DFT results

compound  space group  functional  result
CuGeF$_6$  P$\bar{1}$  r²SCAN  elastic tensor component C$_{44}$ 40.3 GPa; elastic tensor component C$_{55}$ 41.5 GPa; elastic tensor component C$_{66}$ 31.0 GPa; elastic tensor component C$_{14}$ 18.6 GPa; elastic tensor component C$_{15}$ -3.4 GPa; elastic tensor component C$_{16}$ 5.7 GPa
LaIr$_3$Zn$_2$  P6/mmm  r²SCAN  elastic tensor component C$_{11}$ 269 GPa; elastic tensor component C$_{12}$ 142 GPa; elastic tensor component C$_{13}$ 116 GPa; elastic tensor component C$_{33}$ 315 GPa; elastic tensor component C$_{44}$ 71.2 GPa
Zr$_3$TiBi$_2$  Immm  r²SCAN  elastic tensor component C$_{44}$ 9.5 GPa; elastic tensor component C$_{55}$ 13.9 GPa; elastic tensor component C$_{66}$ 95.9 GPa
VAsO$_2$  C2/m  r2SCAN+U  elastic tensor component C$_{11}$ 190 GPa; elastic tensor component C$_{12}$ 60.3 GPa; elastic tensor component C$_{13}$ 96.5 GPa; elastic tensor component C$_{22}$ 241 GPa; elastic tensor component C$_{23}$ 69.6 GPa; elastic tensor component C$_{33}$ 391 GPa
ZrNiAu  I4mm  r²SCAN  elastic tensor component C$_{11}$ 206 GPa; elastic tensor component C$_{12}$ 142 GPa; elastic tensor component C$_{13}$ 125 GPa; elastic tensor component C$_{33}$ 268 GPa; elastic tensor component C$_{44}$ 52.2 GPa; elastic tensor component C$_{66}$ 102 GPa
C10H9ClN2O  P-1  r2SCAN+rVV10  elastic tensor component C$_{11}$ 32.3 GPa; elastic tensor component C$_{12}$ 9.6 GPa; elastic tensor component C$_{13}$ 4.5 GPa; elastic tensor component C$_{22}$ 13.7 GPa; elastic tensor component C$_{23}$ 9.6 GPa; elastic tensor component C$_{33}$ 36.8 GPa
La$_2$ScSi$_2$  P4/mbm  r²SCAN  elastic tensor component C$_{11}$ 116 GPa; elastic tensor component C$_{12}$ 37.9 GPa; elastic tensor component C$_{13}$ 52.3 GPa; elastic tensor component C$_{33}$ 124 GPa; elastic tensor component C$_{44}$ 67.6 GPa; elastic tensor component C$_{66}$ 44.5 GPa
AcNbO$_4$  I4$_1$/a  r²SCAN  elastic tensor component C$_{16}$ -29.2 GPa
KBi(SO$_4$)Cl$_2$  P2$_1$2$_1$2$_1$  r²SCAN  elastic tensor component C$_{11}$ 76.3 GPa; elastic tensor component C$_{12}$ 14.4 GPa; elastic tensor component C$_{13}$ 12.0 GPa; elastic tensor component C$_{22}$ 28.3 GPa; elastic tensor component C$_{23}$ 14.9 GPa; elastic tensor component C$_{33}$ 36.1 GPa
W$_2$Rh$_3$B$_5$  Imm2  r²SCAN  elastic tensor component C$_{44}$ 160 GPa; elastic tensor component C$_{55}$ 146 GPa; elastic tensor component C$_{66}$ 162 GPa
Ag$_2$O(SO$_4$)  C2/m  r²SCAN  elastic tensor component C$_{44}$ 7.2 GPa; elastic tensor component C$_{55}$ 44.3 GPa; elastic tensor component C$_{66}$ 10.4 GPa; elastic tensor component C$_{15}$ 37.4 GPa; elastic tensor component C$_{25}$ 25.4 GPa; elastic tensor component C$_{35}$ 44.1 GPa
HgTl  Pm$\bar{3}$m  r²SCAN  elastic tensor component C$_{11}$ 32.0 GPa; elastic tensor component C$_{12}$ 30.6 GPa; elastic tensor component C$_{44}$ 1.7 GPa